Q: What does r2SCAN+rVV10 give for Mn2FePdNi8 (Amm2, orthorhombic)?
A: The density of electronic states g(E) within roughly 0.4 eV on either side of the Fermi level is 0.523 states/eV per atom, the spin polarization near EF is -38.04 % and the highest spin magnetic moment among all atomic sites is 3.759 Bohr magnetons.

Task: estimate the BLYP result for the neutral V(O) defect (3-fold site) in YWO4 (C2/c, monoclinic) (24-atom supercell, referenced to the pure elements) (remark: doubtful: it includes the strain energy of another functional's geometry).
Answer: energy of formation 5.16 eV

Task: estimate the DFT-PBEsol result for the Ga(Al) defect in Ti5Al2C3 MAX phase (sublattice concentration 1/8).
Answer: density of electronic states g(E) within roughly 0.4 eV on either side of the Fermi level 0.352 states/eV per atom

Q: What does HSEsol give for ScSbS2 (C2/c, monoclinic)?
A: The density of electronic states g(E) within roughly 0.4 eV on either side of the Fermi level is 0.138 states/eV per atom.

Q: What does AM05 give for the Au(Cu) defect in stannite Cu2HgSiTe4 (sublattice concentration 1/8)?
A: The calculated energy gap between occupied and unoccupied states is 0.015 eV.

Q: What does DFT-HSE06 give for Ge substituting for Cd in wurtzite CdSe (P63mc) (1 in 18) (remark: doubtful: the step to a band edge, which was taken from another method's bands, may not hold here)?
A: The calculated largest energy gap near the Fermi level is 1.162 eV and the calculated energy gap between occupied and unoccupied states is 1.162 eV.
Measurements on undoped CdSe (hexagonal, P63mc) find a band gap of 1.74 eV.

Task: estimate the HISS result for the Pb(Si) defect in Nb5Cu4Si4 (I4/m, tetragonal) (sublattice concentration 1/12).
Answer: density of electronic states g(E) within roughly 0.4 eV on either side of the Fermi level 0.235 states/eV per atom

Q: What does DFT-r2SCAN give for the (11-20) surface of CaAlSiH (P3m1) (4.1 Å film)?
A: The electron affinity χ is 3.45 eV.

Task: estimate the PET-MAD-S 1.6 (machine-learned potential) result for the B(Ga) defect (site 1 of 3) in In4Ga3P6As (R3m, rhombohedral) (sublattice concentration 1/9).
Answer: substitutional energy 2.10 eV

Q: What does DFT-PBEsol give for the CrIr(110) surface (P4/mmm, tetragonal) (d_slab = 9.3 Å) (remark: doubtful: the cells may be in different spin or electronic states, so their differences needn't come from the stated change)?
A: The surface energy γ is 3.41 J m-2.

Task: estimate the SG4 result for the Zr2Ti3RuN6(010) surface (C2/m, monoclinic) (d_slab = 13.8 Å) (remark: doubtful: it includes the strain energy of another functional's geometry).
Answer: surface energy γ 2.58 J m-2

Q: What does PBE0 give for BaRh4SO7 (Cm, monoclinic) (short dopant–dopant distance) (remark: doubtful: the moment doesn't fit the electron count, so bands are partly filled on this k-mesh)?
A: The calculated largest energy gap near the Fermi level is 0.256 eV, the calculated energy gap between occupied and unoccupied states is 0.000 eV, the net μ_spin per cell is 1.5 Bohr magnetons and the highest spin magnetic moment among all atomic sites is 0.221 Bohr magnetons.

Task: estimate the vdW-DF result for a (001) film of La3Pt2Cu4 (about 8 Å thick ({10-11} on the underlying hexagonal axes), with Au for the outermost Cu).
Answer: density of electronic states g(E) within roughly 0.2 eV on either side of the Fermi level 0.561 states/eV per atom

Q: What does DFT-r2SCAN give for the Pt5Al(10-10) surface (P-62m, hexagonal) (d_slab = 16.6 Å)?
A: The calculated energy gap is 0.00 eV.

Task: estimate the DFT-PBEsol result for a neutral Ru vacancy in RuCo2CuAl4 (P4/mmm) (32-atom cell).
Answer: density of electronic states g(E) within roughly 0.4 eV on either side of the Fermi level 0.454 states/eV per atom

Q: What does DFT-HSE06 give for the Ru(Te) defect in paratellurite (TeO2) (sublattice concentration 1/8)?
A: The lattice parameter along the a axis is 4.947 Å, the c-axis length is 7.140 Å, the mean dopant–neighbour distance over the 4 closest atoms is 1.951 Å and the lattice volume change on a per-atom basis is -5.269 %.

Task: estimate the DFT-PBEsol result for Mg3PdAu5Zn3 (Imm2, orthorhombic).
Answer: enthalpy of formation -0.46 eV atom⁻¹

Task: estimate the DFT-HSE06 result for the Y2Sb(100) surface (I4/mmm, tetragonal) (d_slab = 6.6 Å) (remark: doubtful: it includes the strain energy of another functional's geometry).
Answer: surface energy γ 0.91 J m-2

Task: estimate the rev-vdW-DF2 result for ScNi5Al4 (P4/mmm, tetragonal).
Answer: density of electronic states g(E) within roughly 0.4 eV on either side of the Fermi level 0.496 states/eV per atom

Q: What does B1WC give for the neutral P(i) defect in In3P2Sb (P3m1, trigonal) (48-atom host supercell)?
A: The calculated energy gap between occupied and unoccupied states is 0.000 eV.

Task: estimate the r2SCAN+SOC result for Hf2W10Mo9C21 (P-62m, hexagonal) (distant dopant pair).
Answer: density of electronic states g(E) within roughly 0.4 eV on either side of the Fermi level 0.299 states/eV per atom

Task: estimate the DFT-r2SCAN result for La2Y3 (R-3m, rhombohedral).
Answer: mean atomic volume 34.6 Å^3/atom

Q: What does DFT-PBEsol give for the Y2SbTe(110) surface (P4/mmm, tetragonal) (d_slab = 9.2 Å) (remark: doubtful)?
A: The density of electronic states g(E) within roughly 0.2 eV on either side of the Fermi level is 0.380 states/eV per atom.

Q: What does HSE03 give for a substitutional vanadium impurity at the niobium site in TaNbWCo9 (C2, monoclinic) (sublattice concentration 1/4)?
A: The density of electronic states g(E) within roughly 0.4 eV on either side of the Fermi level is 0.513 states/eV per atom.